DFT results

Compound	Space group	System	Functional	Work function Φ [eV]
Y$_6$Co$_2$Zn	No. 71	(011) surface, a half-occupied layer of Zn termination above Y	r²SCAN	3.05